Computed values

Compound; Space group; System; Functional; Result
LaBS3; C2/m; boron-site silicon, on 1 of 8 sublattice sites; r2SCAN; "a-axis lattice constant 10.60 Å; unit-cell parameter b 8.378 Å; c-axis lattice parameter 4.522 Å; ⟨dNN⟩ (dopant site, 4-fold coordination) 2.104 Å; volume change per atom 2.044 %"
La4P3Sb; Pmmm; Ge substituting for P (site 2 of 2), 1 in 12; r2SCAN; "a-axis lattice constant 4.364 Å; unit-cell parameter b 6.224 Å; c-axis lattice parameter 8.800 Å; ⟨dNN⟩ (dopant site, 6-fold coordination) 3.157 Å; volume change per atom 0.494 %"